Simulation summary

Within PBE, YPdTl in P-62m is found to have a magnetic moment of 0.00 μB per atom.
Mo3Mn2GeN in Fd-3m was studied in LDA, where its magnetic moment equals 0.00 μB per atom.
BaZnS2 in Pnma was studied in r2SCAN+rVV10, where its magnetic moment equals 0.00 μB per atom.
LiNiSn in P4/nmm was studied in r²SCAN, where its magnetic moment equals 0.00 μB per atom.
Within HSEsol, CsBiCl6 in F-43m is found to have a magnetic moment of 0.00 μB per atom.
Within HSEsol, SrCuScS3 in Cmcm is found to have a magnetic moment of 0.00 μB per atom.
Cs2MnO3 in C2/c was studied in r2SCAN+U, where its magnetic moment equals 0.00 μB per atom.
Within r2SCAN+U, Ca2MnO3 in Fddd is found to have a magnetic moment of 0.00 μB per atom.
Within PBE, La5B2N6 in C2/m is found to have a magnetic moment of 0.00 μB per atom.
Within PBE, NaCl-type TmAs (remark: 4f moments left out) is found to have a magnetic moment of 0.00 μB per atom.
Within r²SCAN, YV2Al4 in I4/mmm is found to have a magnetic moment of 0.00 μB per atom.
Ba2NH in P-3m1 was studied in r2SCAN+rVV10, where its magnetic moment equals 0.00 μB per atom.